With AM05, we obtain for a neutral Mo vacancy in intermetallic Mo6PtGa (Pm-3, No. 200) (supercell of 32 atoms) a density of states within about 0.4 eV of the Fermi level of 0.779 states/eV per atom.

With r²SCAN, we obtain for a neutral K vacancy in K2NiPbN6O12 (Fm-3) (44-atom cell, from the pure elements) a formation energy of 3.92 eV.

Calculations on a neutral Cl vacancy in Cs2BrClF2 (I4mm, No. 107) (30-site supercell, all Δμ = 0 relative to the elemental phases) with HSE06 yield a formation energy of 1.16 eV.

Calculations on a neutral Ge vacancy (next to 4 Ir and 5 Ni) in IrNi3Ge2 (iridium nickel germanide) (Pmc21, No. 26) (24-site supercell, all Δμ = 0 relative to the elemental phases) with SevenNet-0 (machine-learned potential) yield a formation energy of 2.03 eV.

Calculations on a (11-20) slab of MoZnInF6 (molybdenum zinc indium fluoride) (P312, No. 149) (t_film = 11.0 Å) with r²SCAN yield a largest spin moment on one atom of 1.958 μB.

With r²SCAN, we obtain for Bi at the Mn position in thortveitite-type Mn2P2O7 (C2/m, No. 12) (1 of 8 replaced) (remark: not the ground state) a lattice constant a of 6.751 Å, a lattice constant b of 8.720 Å, a lattice constant c of 4.527 Å, a mean distance from the doped site to its 6 nearest neighbours of 2.536 Å and a change in volume per atom of 3.163 %.

Calculations on Mg3Y3PtSi2 (magnesium yttrium platinum silicide) (P-62m, No. 189) with r²SCAN yield a volume of 21.4 Å³/atom.

Calculations on Pt at the Ni position (site 3 of 4) in intermetallic NiFe (R3m, No. 160) (25% Pt doping) with PBEsol+DMFT yield a largest lasting moment of a d shell in the paramagnet of 2.291 μB and a largest instantaneous moment of a d shell of 2.623 μB.

With N12, we obtain for Ag at the Fe position (next to 8 Fe) in Fe3Ge (iron germanide) (Fm-3m, No. 225) (1 of 24 replaced) a density of states within about 0.4 eV of the Fermi level of 0.939 states/eV per atom, a spin polarisation near the Fermi level of -11.87 %, a net spin moment of the cell of 38.04 μB and a largest spin moment on one atom of 2.461 μB.

With r2SCAN+D3(BJ), we obtain for a nanosheet of γ-H4NI (number of layers: 2) a calculated band gap of 4.55 eV.

With mBEEF, we obtain for Fe at the vanadium position (next to 2 Al, 6 Cr and 6 V) in intermetallic V6Cr5Al (Immm, No. 71) (16.7% Fe doping) a density of states within about 0.4 eV of the Fermi level of 0.801 states/eV per atom.

Calculations on Hf3VS8 (hafnium vanadium sulfide) (P2/m, No. 10) with PBEsol+DMFT yield a largest lasting moment of a d shell in the paramagnet of 1.041 μB and a largest instantaneous moment of a d shell of 1.907 μB.